First-principles data

compound & symmetry & case & theory & result \\
\hline
KNaBa$_{2}$Br$_{6}$ & R3, rhombohedral & - & DFT-HSE06 & calculated energy band gap 5.69 eV \\
C54-titanium disilicide & - & ε$_{biax}$ = +0.8% in the (100) plane & DFT-PBEsol & total EPC strength λ 0.277; electron mean free path λ (300 K) 11.82 nm \\
MnIrCoGe & F$\bar{4}$3m, cubic & - & DFT-HSE06 & V/N 13.3 Å³ per atom \\
ZrTi$_{2}$GeO$_{8}$ & I$\bar{4}$, tetragonal & keeping the Hf$_{2}$ZrGeO$_{8}$ lattice & PBEsol0 & calculated lowest direct bandgap 4.618 eV \\